1. F-43m AlP containing 3.8×10²⁰ cm⁻³ of Te_P defects (1.56% of P sites), periodic array of neutral dopants, at the undoped r2SCAN lattice, no spin-orbit coupling: LAK on r2SCAN geometries (remark: the same calculation in HSE06 missed its lab check) Fermi level with the valence band maximum set to zero 2.583 eV, optical m* for n-type carriers 0.415 m0, unscreened plasma frequency 1.12 eV
2. MgZnO2 (Pmc21) with F on 6.25% of the O sites (2.6×10²¹ cm⁻³), ordered alloy, periodic array of neutral dopants, site beside 2 Mg and 2 Zn, at the undoped r2SCAN lattice, site symmetry m, no spin-orbit coupling: TASK on r2SCAN geometries (remark: the same calculation in HSE06 missed its lab check; another form is close in energy, and other methods may prefer it) Fermi level with the valence band maximum set to zero 5.014 eV, increase in the optical gap ΔEg,opt 1.262 eV, optical m* for n-type carriers 0.603 m0, unscreened plasma frequency 2.46 eV
3. F-43m AlAs with [Si_Al] = 1.4×10²¹ cm⁻³ (6.25% of Al sites), periodic array of neutral dopants, at the undoped r2SCAN lattice, no spin-orbit coupling: LAK on r2SCAN geometries (remark: the same calculation in HSE06 missed its lab check; the Fermi level is uncertain) Fermi level with the valence band maximum set to zero 2.483 eV
4. wurtzite CdS (P63mc) with In on 2.78% of the Cd sites (5.5×10²⁰ cm⁻³), periodic array of neutral dopants, at the undoped r2SCAN+rVV10 lattice, no spin-orbit coupling: LAK on r2SCAN geometries (remark: the same calculation in HSE06 missed its lab check) Fermi level with the valence band maximum set to zero 2.785 eV, increase in the optical gap ΔEg,opt 0.922 eV, optical m* for n-type carriers 0.398 m0, unscreened plasma frequency 1.39 eV
5. F-43m ZnSe containing 6.9×10²⁰ cm⁻³ of I_Se defects (3.12% of Se sites), periodic array of neutral dopants, at the undoped r2SCAN lattice, no spin-orbit coupling: HSE06 on r2SCAN geometries (remark: this method missed its lab check; the sampled k-points may miss some valleys) Fermi level with the valence band maximum set to zero 3.547 eV, increase in the optical gap ΔEg,opt 1.297 eV, optical m* for n-type carriers 0.366 m0, unscreened plasma frequency 1.61 eV
6. ZnSe (F-43m) with Cl on 3.12% of the Se sites (6.9×10²⁰ cm⁻³), periodic array of neutral dopants, at the undoped r2SCAN lattice, no spin-orbit coupling: HSE06 on r2SCAN geometries (remark: this method missed its lab check; the sampled k-points may miss some valleys) Fermi level with the valence band maximum set to zero 3.475 eV, increase in the optical gap ΔEg,opt 1.225 eV, optical m* for n-type carriers 0.375 m0, unscreened plasma frequency 1.59 eV
7. cubic BN (F-43m) doped with Ge on 1.56% of the B sites (1.3×10²¹ cm⁻³), periodic array of neutral dopants, at the undoped r2SCAN lattice, no spin-orbit coupling: TASK on r2SCAN geometries (remark: the same calculation in HSE06 missed its lab check) Fermi level with the valence band maximum set to zero 5.830 eV, optical m* for n-type carriers 0.400 m0, unscreened plasma frequency 2.14 eV
8. F-43m AlP containing 7.6×10²⁰ cm⁻³ of Si_Al defects (3.12% of Al sites), periodic array of neutral dopants, at the undoped r2SCAN lattice, no spin-orbit coupling: r2SCAN meta-GGA (remark: the same calculation in HSE06 missed its lab check) Fermi level with the valence band maximum set to zero 2.232 eV, optical m* for n-type carriers 0.443 m0, unscreened plasma frequency 1.54 eV
9. InGaZnO4 (R3m) with Br on 1.56% of the O sites (7.7×10²⁰ cm⁻³), crystal with Ga and Zn in separate layers, periodic array of neutral dopants, site beside 1 Ga and 3 Zn, at the undoped r2SCAN lattice, no spin-orbit coupling: r2SCAN meta-GGA (remark: the same calculation in HSE06 missed its lab check) Fermi level with the valence band maximum set to zero 2.826 eV, increase in the optical gap ΔEg,opt 1.086 eV, optical m* for n-type carriers 0.385 m0, unscreened plasma frequency 1.66 eV
10. F-43m ZnTe containing 2.8×10²⁰ cm⁻³ of I_Te defects (1.56% of Te sites), periodic array of neutral dopants, at the undoped r2SCAN+rVV10 lattice, no spin-orbit coupling: TASK on r2SCAN geometries (remark: the same calculation in HSE06 missed its lab check; the sampled k-points may miss some valleys) Fermi level with the valence band maximum set to zero 2.999 eV, increase in the optical gap ΔEg,opt 0.419 eV, optical m* for n-type carriers 0.257 m0, unscreened plasma frequency 1.22 eV
11. Sb-doped Zn2SnO4 (P4122), 12.5% Sb_Sn, 1.5×10²¹ cm⁻³, periodic array of neutral dopants, at the undoped r2SCAN lattice, no spin-orbit coupling: r2SCAN meta-GGA (remark: the same calculation in HSE06 missed its lab check; the Fermi level is uncertain) Fermi level with the valence band maximum set to zero 3.265 eV, increase in the optical gap ΔEg,opt 1.254 eV
12. S-doped InAlP2 (P4̅m2), 1.56% S_P, 3.4×10²⁰ cm⁻³, ordered alloy, periodic array of neutral dopants, at the undoped r2SCAN lattice, no spin-orbit coupling: TASK on r2SCAN geometries (remark: the same calculation in HSE06 missed its lab check; the band is ill-defined at some k-points; the sampled k-points may miss some valleys) Fermi level with the valence band maximum set to zero 2.586 eV, optical m* for n-type carriers 0.506 m0, unscreened plasma frequency 0.962 eV
13. In2O3 (Ia-3) at a substitutional Ce doping level of 1.9×10²¹/cm³ (6.25% of In positions), periodic array of neutral dopants, site beside 6 O, at the undoped r2SCAN lattice, site symmetry 2, no spin-orbit coupling: LAK on r2SCAN geometries (remark: the same calculation in HSE06 missed its lab check; another form is close in energy, and other methods may prefer it; dopant states pin the Fermi level, so the carrier count is an estimate) Fermi level with the valence band maximum set to zero 3.065 eV, increase in the optical gap ΔEg,opt 1.157 eV, optical m* for n-type carriers 0.372 m0, unscreened plasma frequency 1.50 eV
14. Br-doped wurtzite CdSe (P6₃mc) with Br on 1.39% of the Se sites (2.4×10²⁰ cm⁻³), periodic array of neutral dopants, at the undoped r2SCAN+rVV10 lattice, no spin-orbit coupling: TASK on r2SCAN geometries (remark: the same calculation in HSE06 missed its lab check) Fermi level with the valence band maximum set to zero 2.744 eV, increase in the optical gap ΔEg,opt 0.754 eV, optical m* for n-type carriers 0.276 m0, unscreened plasma frequency 1.10 eV